Calculated properties

* the gas-phase dissociation AlMe2(NHtBu) → AlMe(NHtBu) + CH3: PBE0-D3(BJ)//ωB97X-D3(BJ) (remark: not checked against measurements) bond dissociation energy at 0 K 3.38 eV
* single Cu atom adsorbed on Ir(110): transition-state theory on PBEsol (remark: the same calculation in r2SCAN+rVV10 missed its lab check on barriers) rate per path of hopping in the easiest direction (25 °C) 16 s⁻¹, rate per path of hopping in the easiest direction (100 °C) 2900 s⁻¹, rate per path of hopping in the easiest direction (250 °C) 1.1e+06 s⁻¹, rate per path of hopping in the easiest direction (400 °C) 2.9e+07 s⁻¹
* a-HfO2 slab with 6.7 surface OH per nm², (cyclopentadienyl)tris(dimethylamido)hafnium adsorbed on a full inhibitor layer of isopropanol (bound by iPrOH + OH* → C3H7O* + H2O; 5.0 per nm²), surface cell area 1.19 nm²: rev-vdW-DF2//r²SCAN+rVV10 (remark: not checked against measurements; one patch of a glass that a learned potential made) molecular adsorption energy (negative if bound) -0.69 eV
* hydroxylated (-111) surface of monoclinic ZrO2, with 4.5 bridging OH groups per nm², reaction MoCl5 → MoCl4* + Cl* at a full inhibitor layer of acetic acid (bound by AcOH + OH* → C2H3O2* + H2O; 4.5 per nm²), less one molecule per cell,, 10 Pa gas pressure, 1.33 nm² cell: transition-state theory on r²SCAN+rVV10 (remark: not checked against measurements; a higher saddle may lie on the way; an unconfirmed saddle; with estimated vibrations) log10 of the prefactor of the reaction from the adsorbed state in s⁻¹ (400 °C) 13.6, log10 of the rate constant of the reaction from the adsorbed state in s⁻¹ (400 °C) 8.1
* polycrystalline gold (fcc) interconnect line with a 1 nm insulating liner, 2:1 depth:width trench, 295 K, diffuse surface scattering, grain length = wire width: r²SCAN + a Boltzmann-Landauer line model (remark: not checked against measurements; some of the line model's inputs missed their lab checks; the comparison may favor copper; the functionals differ widely on the bulk resistivity; the grain boundaries' resistance may not be converged; the grain boundaries' resistance may depend on the cell) ratio of its resistance to that of a Cu line with a 2 nm liner (10 nm wide trench) 0.794, ratio of its resistance to that of a Cu line with a 2 nm liner (20 nm wide trench) 1.14, ratio of its resistance to that of a Cu line with a 2 nm liner (50 nm wide trench) 1.41
* gas-phase ion-pair formation e⁻ + SbCl2(NMe2) → SbCl(NMe2)⁺ + Cl⁻ + e⁻: r²SCAN-D4//ωB97X-D3(BJ) (remark: not checked against measurements) thermochemical threshold energy at 0 K 6.70 eV
* substitutional Pt at the Mo site 1.1 Å below the Si-terminated (112) surface of tetragonal MoSi2: rev-vdW-DF2 height of Pt above the clean surface's top atoms -1.33 Å, displacement of Pt from the lattice site 0.20 Å, distance from Pt to the nearest Si 2.51 Å, distance from Pt to the nearest Mo 3.06 Å, Bader charge of Pt -1.29 e, largest displacement of a host atom 0.38 Å
* Al(CH3)2Cl/RuAl(110) (clean surface), molecularly adsorbed at 1.00 per nm²: r²SCAN+rVV10 (remark: this method missed its lab check; counts from the monomer, though the vapour can be largely dimers; at best metastable, as a reacted form is lower in r2SCAN+rVV10) adsorption energy (negative if bound) -2.22 eV
* aqueous conversion of [CdCl3(OH)(H2O)]²⁻ (trigonal bipyramidal, singlet) to [CdCl3(OH)]²⁻ (tetrahedral, singlet), stoichiometry completed with H₂O(l): ωB97M-V/SMD//B3LYP-D4 with 12 explicit outer waters and a learned potential's vibrations (remark: not checked against measurements; unsure by about 10 kJ/mol) standard Gibbs energy change at 25 °C 6.0 kJ/mol
* diamond cubic Si (Fd-3m), Zn on Si's site next to interstitial Li, in its lowest form at each charge: HSE06 transition level above the valence band top at a hydrostatic volume change of -1.5% (0/-1) 0.240 eV, transition level above the valence band top at a hydrostatic volume change of +1.5% (0/-1) 0.255 eV, transition level above the valence band top at -2% biaxial strain in the (001) plane in the most favourable orientation (0/-1) 0.210 eV, transition level above the valence band top at +2% biaxial strain in the (001) plane in the most favourable orientation (0/-1) 0.148 eV, transition level above the valence band top at -1% strain under uniaxial stress along [110] in the most favourable orientation (0/-1) 0.218 eV, transition level above the valence band top at +1% strain under uniaxial stress along [110] in the most favourable orientation (0/-1) 0.233 eV
* amorphous Ta2O5, one N2 molecule, at one cell's bottleneck, centred 2.17 Å from the nearest atom of the undisturbed glass, closest contact N to O 2.43 Å: r²SCAN+rVV10 (remark: not checked against measurements; a learned potential made the glass; what the saddle joins is unconfirmed; the top is approximate, as no saddle converged) barrier to permeation (highest point of the easiest path through the glass, relative to the free gas) 2.58 eV, barrier to diffusion (highest point of the easiest path through the glass, relative to the lowest site) 2.35 eV, zero-point correction to the barrier to permeation 0.07 eV
* short-circuited capacitor of tetragonal P4mm BaTiO3(001) with VN(001) electrodes, 17 cation planes thick, ending in TiO2, rock-salt VN strained to fit the film, abrupt single-domain model, planes counted from the interface that the polarization points away from: r²SCAN+rVV10 (remark: not checked against measurements) density of states at the Fermi level in cation plane 13 0.27 per eV per cation, density of states at the Fermi level in cation plane 14 0.0036 per eV per cation, density of states at the Fermi level in cation plane 15 0.28 per eV per cation, density of states at the Fermi level in cation plane 16 0.0033 per eV per cation, density of states at the Fermi level in cation plane 17 0.22 per eV per cation
* Al in place of Hf paired with a vacancy of O at the 180° domain wall on (100) in polar orthorhombic (Pca21) Hf0.5Zr0.5O2, with the tetragonal pattern reversed and the polar layers in register, cations ordered in planes that alternate along c, charge +1, defect at (0, 0, 0) and (-0.25, -0.25, -0.25) of the non-polar parent's cell, 3-fold O site, one defect per 51 Å² of wall, wall moving with oxygen crossing the cation plane: LDA on r²SCAN+rVV10 geometries (remark: not checked against measurements) barrier for the same area of wall without the defect 0.138 eV
* a-SiO2 slab with 4.1 surface OH per nm², reaction O-[C3H9Si]* + HfI4 → O-HfI3* + [C3H9Si]I at a full inhibitor layer of (dimethylamino)trimethylsilane (bound by SiMe3(NMe2) + H* → SiC3H9* + C2H7N; 2.8 per nm²), 10 Pa gas pressure, 1.45 nm² cell: transition-state theory on rev-vdW-DF2//r²SCAN+rVV10 (remark: not checked against measurements; one patch of a glass that a learned potential made; the slab has a lower form; with estimated vibrations) log10 of the net rate per site in s⁻¹, ignoring competing reactions (150 °C) -22.1, log10 of the net rate per site in s⁻¹, ignoring competing reactions (250 °C) -18.1, log10 of the net rate per site in s⁻¹, ignoring competing reactions (350 °C) -15.4
* wurtzite ZnO with Se on 8.33% of the anion sites, stress-free, Zn48O44Se4 cell, single domain: r2SCAN (remark: not checked against measurements) piezoelectric constant e33 1.20 C/m², piezoelectric constant e31 -0.56 C/m², piezoelectric constant e15 -0.46 C/m², piezoelectric constant e31,f of a clamped film -1.13 C/m²
* wurtzite OZn, Ir-on-Zn substitution (Ir_Zn), each chemical potential set to the energy per atom of the pure element: r²SCAN with HSE06 band edges (remark: not checked against measurements) formation energy with Fermi level in mid gap 4.38 eV, most stable charge with Fermi level in mid gap 2 e
* gaseous Mo(NH2), name: amidomolybdenum: binary-encounter-Bethe (BEB) theory on Hartree-Fock orbitals with an ωB97M-V threshold (remark: not checked against measurements; Hartree-Fock's electronic state may differ from DFT's; a structure keeps a stray imaginary mode) peak total electron-impact ionization cross section 8.88 Å², electron energy at the peak of the ionization cross section 65 eV
* non-crystalline In–Ga–Zn oxide with [In]:[Ga]:[Zn] = 1:1:4, O atom (of a hydroxyl; neighbours Zn at 2.02 Å (which has 4 O), Zn at 2.09 Å (4 O), In at 2.27 Å (5 O); H at 0.982 Å; 0.98 Å from the defect) at an O vacancy holding two H (charge +2; as one H on metal and a hydroxyl; the missing O was bonded to 1 In and 3 Zn; nearest metals Zn at 1.9 Å, Zn at 2.0 Å, Zn at 2.4 Å, In at 2.6 Å and Ga at 3.1 Å): LAK ΔSCF on r²SCAN geometries (remark: a learned potential made the glass; without the cell's charged background, about 0.2 eV higher per unit of positive charge) core-level O 1s binding-energy shift (relative to its element's mean in the defect-free film) 1.60 eV
* gas-phase EI fragmentation pathway RhI4 + e⁻ → RhI3 + I⁺ + 2e⁻: CCSD(T)//ωB97X-D3(BJ) (remark: not checked against measurements; includes a large, rough spin-orbit shift; a ground state's spin is unsure) thermochemical threshold energy at 0 K 11.58 eV
* gas-phase reaction Y(iPr-fmd)3 + H2O → Y(OH)(iPr-fmd)2 + HiPr-fmd, iPr-fmd: N,N'-diisopropylformamidinato: ωB97M(2)//ωB97M-V (remark: not checked against measurements; the saddle lies below the separated products; the reactants first form a complex; the barrier from the reactants' complex may be much higher) activation enthalpy at 298 K (one step, from separated reactants) -38.0 kJ/mol
* fourth transition state in the aqueous cleavage of the Si-O bond of SiF2-O in the ring SiF2O(SiH2O)4 (a cluster model of SiO2) by acid hydrolysis with H3O⁺, 3 further explicit waters, etchant at 1 mol/L, associative path; at this point: Si-O breaks: B3LYP-D4/C-PCM Si-O distance (bond to the leaving group) 2.308 Å, magnitude of the imaginary frequency 132 cm-1
* trigonal NTa2 (No. 162), chlorine trapped by the nitrogen vacancy, energetically most favorable N site, Cl adjacent to 6 Ta: r2SCAN (remark: not checked against measurements; the lowest interstitial has a host atom off its site, which may take a high barrier to reach) binding energy of interstitial Cl to the vacancy (positive if they attract, without zero-point energy) 2.49 eV, binding energy of interstitial Cl to the vacancy (positive if they attract, with zero-point energy) 2.48 eV
* gas-phase ion-pair formation e⁻ + Zr(iPr)Cl3 → Zr(iPr)Cl2⁺ + Cl⁻ + e⁻: PBE0-D3(BJ)//ωB97X-D3(BJ) (remark: not checked against measurements) thermochemical threshold energy at 0 K 8.00 eV
* bare amorphous Al2O3, reaction Al(acac)3* + 3 H* (on O) → Al vacancy holding 3 H + Al(acac)3(g) at a top Al atom (originally bonded to 3 O), 1.11 nm² cell: RPBE//r²SCAN+rVV10 (remark: not checked against measurements; crowded by its periodic images; one patch of a glass that a learned potential made) desorption energy of the etch product -0.53 eV
* aqueous-phase reaction of the HF2⁻ anion with the cyclic silicon nitride cluster Si(OH)2NH(SiH2NH) that breaks the Si–N bond of Si(OH)2-NH, 3 additional explicit water molecules, 1 M etchant, associative mechanism: DLPNO-CCSD(T)/CBS//B3LYP-D4 plus ωB97M-V/SMD solvation (remark: this method missed its lab check; ωB97M-V's Si-N barriers are far below those from measured etch rates) Gibbs energy barrier at 25 °C (largest rise from the reactants or any minimum reached first) 47.4 kJ/mol, log10 of the Eyring rate per bond in s⁻¹ (25 °C, 1 mol/L of etchant) 4.5
* one Hf atom on free-standing pristine monolayer 1H-TaS2: RPBE on rev-vdW-DF2 geometries (remark: the same calculation in r2SCAN+rVV10 missed its lab check) binding energy (at its deepest site, against the free atom, positive if bound) 6.29 eV, energy relative to the free atom (at the transition state for passing through) -2.75 eV
* atomic H on the ferromagnetic Ni(111) surface, hydrogen in the energetically favored site, area density 2.1 nm⁻²: RPBE on rescaled rev-vdW-DF2 geometries (remark: the same calculation in rev-vdW-DF2 missed its lab check on pure metals) adsorption energy (H taken from gaseous ½ H2, negative if exothermic) -0.38 eV
* β-Si3N4(0001) terminated with 6.0 Cl/nm² and 6.0 NH/nm², Mo(CO)6 adsorbed, 10 Pa gas pressure, 1.50 nm² cell: transition-state theory on ωB97M-V//r²SCAN+rVV10 (remark: not checked against measurements) log10 of the equilibrium fractional coverage by the intact molecule, ignoring reactions (250 °C) -9.4
* hexagonal Pd2Si: RPBE (remark: not checked against measurements; the phonons aren't converged) product ρλ of resistivity and mean free path (constant mean free path, along a) 22.1 ×10⁻¹⁶ Ω m², product ρλ of resistivity and mean free path (constant mean free path, along c) 14.3 ×10⁻¹⁶ Ω m², product ρλ of resistivity and mean free path (constant mean free path, averaged over directions) 18.7 ×10⁻¹⁶ Ω m²
* orthorhombic Ni2Si (No. 62), F_i migration: RPBE on rescaled r²SCAN geometries (remark: not checked against measurements) migration barrier for diffusion in three dimensions (without zero-point energy) 0.63 eV, migration barrier for diffusion in three dimensions (with zero-point energy from r2SCAN) 0.60 eV
* low-density a-InGaZnO4 (ρ = 4.75 g/cm³), O atom (bonded to 1 In, 1 Ga and 1 Zn; 2.79 Å from the defect) at an O vacancy holding two H (charge +2; as one H on metal and a hydroxyl; the missing O was bonded to 2 In, 1 Ga and 1 Zn; nearest metals Ga at 1.9 Å, In at 2.2 Å, In at 2.6 Å, Zn at 2.6 Å and Zn at 3.5 Å): HSE06 on r²SCAN geometries (remark: such values missed their lab check; a learned potential made the glass) quadrupole coupling C_Q of ¹⁷O 5.76 MHz
* SiHCl3 adsorbed on TiN(111), with a full layer of NH in the places of the next N, coverage 1.08 per nm², intact: rev-vdW-DF2 (remark: not checked against measurements; an idealized termination) adsorption energy (negative if bound) -0.34 eV